Calculated properties

N(CH3)2 adsorbed on Si-terminated TaSi2(10-12) precovered with 11.8 Si per nm² (1.53 nm² cell) was studied in r2SCAN+rVV10//rev-vdW-DF2 (remark: the same calculation in rev-vdW-DF2 missed its lab check on clean surfaces), where its ΔEf (vs. CH₄(g), NH₃(g), H₂(g)) equals 0.89 eV and its weakening of adsorption relative to the clean surface (positive if weaker) equals 0.16 eV. Within HISS, O_i near the SiO₂/4H-SiC(1-100) interface (0.1 Å into the amorphous SiO2 from interface 2, bonded to 3 Si at charge +2, bonded to 2 Si at charge -2, Fermi level at the VBM of 4H-SiC, against O2 molecules) (remark: one site in one model; includes a wider rearrangement of the stack; the defect moves or rebonds away from this site; not checked against measurements) is found to have a ΔHf (q = +1) of -3.03 eV.